formula & system & method & remark & first moment of the lowest Ta d conduction-band level above the VBM [eV] & E_min(Ta d, CB) − E_VBM [eV] & E_top of the lowest Ta d level in the CB above Ev [eV] & occupation of the lowest conduction-band Ta d level [%] & PDOS weight on Ta of the lowest Ta-d conduction-band level [%] \\
\hline
Ga-site-doped InGaZnO4 (R3m, Ta/(Ta + Ga) = 4 at.%, N_Ta = 4.9×10²⁰ cm⁻³) & non-SOC calculation, crystal with distinct Ga and Zn layers, ordered array of charge-neutral dopants, undoped lattice constants from r2SCAN & r²SCAN & not checked against measurements & 3.74 & 3.68 & 3.77 & 0.0 & 66 \\